DFT results

PbCo2Sc (space group Fm-3m, no. 225) / PBEsol (remark: without LO-TO splitting) / ω_max(Γ) 244 cm-1
PF5 (space group P63/mmc), at 1 GPa / HSE06+D3 / calculated minimum direct energy gap 10.11 eV